DFT results

formula & space group & method & maximum phonon wavenumber [cm-1] & DOS-weighted average phonon frequency ω$_{av}$ [cm-1] & Debye temp. (from avg. phonon frequency) [K] & width of the widest forbidden frequency range between phonon bands [cm-1] & ZPE [meV per atom] & mass-specific isochoric heat capacity at 298 K [kJ/(kg K)] & experiment \\
\hline
lutetium oxide (Lu$_2$O$_3$) & R$\bar{3}$c & r2SCAN & 616 & 305 & 584 & 37 & 56.7 & 0.255 & Lu2O3 (Mn2O3 type, Ia-3): Debye temperature 376.1 K (polycrystal, 293 K, from elastic constants, 96% dense) \\